| Formula | Symmetry | Functional | Result |
|---|---|---|---|
| CsNa₂NpO₅ | #71 | HSE | theoretical minimum direct band gap 3.02 eV; theoretical band gap with SOC 2.49 eV; theoretical smallest direct gap including spin–orbit coupling (SOC) 2.65 eV |
| Ag₃(SeO₄)F | #215 | HSE | theoretical minimum direct band gap 2.94 eV; theoretical band gap with SOC 1.97 eV |